Calculated properties

Crystal & Symmetry & Functional & Result \\
\hline
CsGeVI₆ & C2 & r²SCAN with spin–orbit coupling & magnetocrystalline anisotropy coefficient 0.82 MJ/m³; magnetocrystalline anisotropy energy 2.1 meV per magnetic atom; spin magnetization 0.06 T \\
LiGaBr₃ & P2₁/m & r²SCAN with spin–orbit coupling & energy separation of the spin-split valence bands 0.00 meV; linear spin-splitting coefficient for holes 0.00 eV Å; CB spin splitting 0.00 meV; spin-splitting parameter α of the conduction band 0.00 eV Å \\
KNaLiPS₄ & I4̄ & DFT (r2SCAN) & conduction-band effective mass 0.84 mₑ \\
niobium oxyphosphate (NbO(PO₄)) & Pna2₁ & DFT (r2SCAN) & electric field gradient (EFG) Vzz at niobium nuclei 3.01 ×10²¹ V/m²; ηQ(Nb) 0.57; unsigned quadrupole coupling constant (QCC) of Nb 23.3 MHz; highest Nb NQR frequency 3.78 MHz; electric field gradient (EFG) Vzz at phosphorus nuclei -0.78 ×10²¹ V/m²; ηQ(P) 0.92 \\